Within hybrid DFT (HSE06), the Mn-Zn pair (Mn_Ga–Zn_Ga) in wurtzite GaN (charge -1, spin 2, about Cs symmetry, nucleus: Ga with 4 N at 1.93 to 1.95 Å, 3.21 Å from the atom with the most spin, mean of 2 alike) is found to have a ⁶⁹Ga quadrupolar coupling constant CQ of -4.54 MHz, a η of 0.17, a N↑ − N↓ in the atom's Voronoi cell of 0.009 electrons, a local s-channel spin population (PAW-sphere projection) of 0.003 electrons, a site-projected net spin of p character (PAW sphere) of 0.004 electrons and an integrated d spin density inside the atomic PAW sphere of 0.002 electrons.
Substitutional K on the Ga site (K_Ga) in β-Ga2O3 (C2/m) (charge -1, spin 1/2, on the Ga site with 6 O at a mean 2.00 Å, about C1 symmetry, nucleus: Ga with 6 O at 1.95 to 2.08 Å, 2.08 Å from the atom with the most spin) was studied in r2SCAN on HSE06 geometries (remark: this charge is never the stable one), where its ⁶⁹Ga quadrupolar coupling constant CQ equals -17.8 MHz and its N↑ − N↓ in the atom's Voronoi cell equals -0.005 electrons.